{"formula": "ZnFeP2O7", "sg": "P1, #1", "xc": "WC", "remark": "doubtful: it includes the strain energy of another functional's geometry", "mixing enthalpy with respect to C2/m Fe2P2O7 and C2/m Zn2P2O7 [meV/atom]": 10.14}